Calculated properties

At the r2SCAN+rVV10 level, monoclinic Pb$_2$SeO$_4$F$_2$ [C2/c, No. 15] shows an E$_f$ of -1.60 eV per atom.
According to r2SCAN+rVV10, tetragonal WCu$_4$Se$_5$ [I$\bar{4}$, No. 82] has an E$_f$ of -0.23 eV per atom.
At the r2SCAN+rVV10 level, SiO2 [P21/c] shows an E$_f$ of -3.02 eV per atom. Measurements on SiO2 (phase not stated) find a formation enthalpy of -910.7 kJ/mol (298 K).
According to r2SCAN+rVV10, tetragonal MnMg$_3$Te$_4$ [P$\bar{4}$m2, No. 115] has an E$_f$ of -0.90 eV per atom.
According to r2SCAN+U, FeMoF6 [Imma] has an E$_f$ of -2.69 eV per atom.
According to r2SCAN, trigonal Sn$_2$SrAs$_2$ [P$\bar{3}$m1, No. 164] has an E$_f$ of -0.59 eV per atom.
At the r2SCAN+rVV10 level, hexagonal B$_8$Se$_{12}$S$_3$I$_6$ [P$\bar{6}$c2, No. 188] shows an E$_f$ of -0.16 eV per atom.
According to r2SCAN, monoclinic WGdB$_3$ [P2$_1$/m, No. 11] has an E$_f$ of -0.56 eV per atom.
At the r2SCAN+U+rVV10 level, alpha-Fe$_2$O$_3$ [R$\bar{3}$c, No. 167] shows an E$_f$ of -1.72 eV per atom. As measured, it has a formation enthalpy of -824.2 kJ/mol (α, 298 K).
According to PBE0, trigonal NbCsF$_6$ [P3m1, No. 156] has an E$_f$ of -3.32 eV per atom.
According to PBE, triclinic CrSr$_2$N$_3$ [P$\bar{1}$, No. 2] has an E$_f$ of -0.93 eV per atom.
At the r2SCAN level, trigonal AlSiCN [P3m1, No. 156] shows an E$_f$ of -0.94 eV per atom.
According to r2SCAN+rVV10, rhombohedral AsIO$_6$ [R3, No. 146] has an E$_f$ of -0.59 eV per atom.
According to r2SCAN, monoclinic Np$_2$Se$_4$S [P2$_1$/m, No. 11] has an E$_f$ of -1.49 eV per atom.
At the r2SCAN level, tetragonal Sn$_2$Co$_4$NbY [I4$_1$/amd, No. 141] shows an E$_f$ of -0.24 eV per atom.
At the r2SCAN level, chalcopyrite BeSiP$_2$ shows an E$_f$ of -0.45 eV per atom.